* ZrWB4 (P-6m2): optB86b-vdW D(E) averaged from about 0.4 eV below to about 0.4 eV above EF 0.193 states/eV per atom
* LaCuS2 (No. 14), uniaxial strain ε = +2% along [010]: PBEsol maximum first-shell bond length around lanthanum 3.493 angstrom, mean transverse normal strain -0.669 %
* ordered W0.5Mo0.5S0.5Se1.5 (No. 156): GFN1-xTB (tight binding) average electron effective mass 0.93 mₑ
* SbPbAsO6 (No. 149): optB86b-vdW directional harmonic mean hole mass ⟨1/mh*⟩⁻¹ 0.676 mₑ
* TiMoS5 (Pmn21), at 3 GPa: PBE D(E) averaged from about 0.4 eV below to about 0.4 eV above EF 0.582 states/eV per atom
* CdSn3O4, nanosheet, keeping the MgSn3O4 lattice: PBEsol+U (remark: doubtful) electron affinity 4.0 eV
* TaVMoSi6 (No. 3): LDA D(E) averaged from about 0.2 eV below to about 0.2 eV above EF 0.402 states/eV per atom
* HfSSe, nanosheet: PBE ionization potential (IP) 5.8 eV
* germanium-IV: GFN1-xTB (tight binding) longitudinal sound velocity vl (polycrystalline) 4.495 km/s, polycrystalline shear wave velocity 2.511 km/s, Debye characteristic temperature from elastic data 294.5 K [experimental value: Ge (Fd-3m): longitudinal speed of sound = 5400 m/s; Ge (cubic, Fd-3m): transverse speed of sound = 3.207 km/s (0 K); Ge (phase not stated): Debye temperature = 374 K (low-temperature value)]
* HfZr2SiO8 (No. 121): PET-OMat-S (machine-learned potential) min. optical phonon freq. at Γ (imag. as negative) 120.8 1/cm
* WC (tungsten carbide) (No. 186): PBE bulk modulus K 265 GPa [experimental value: WC (α-WC, P-6m2): bulk modulus = 443 GPa]
* GaAl2BAs4 (Cm): HSE06@PBE theoretical energy band gap 0.6 eV
* BiSbTe3, nanosheet, both in-plane lattice constants changed by +3.2%: LDA average in-plane stress σ2D (+ tensile, − compressive) 2.201 N/m
* face-centered cubic rhodium: LDA bulk modulus K 319 GPa [experimental value: bulk modulus = 280 GPa (fcc, 298 K, annealed)]
* SnBiSbS4 (No. 119): PET-MAD-S 1.6 (machine-learned potential) mean atomic volume 26 Å³/atom
* CSiO4 (C2221): r2SCAN bulk modulus K 62 GPa